DFT results

1. rhombohedral Ti<sub>5</sub>AlC<sub>3</sub>H in R3m, #160: linear response in r2SCAN electron-phonon mass enhancement parameter λ 0.33
2. orthorhombic BaPdTlBi in Cmcm, #63: linear response in PBEsol electron-phonon mass enhancement parameter λ 0.79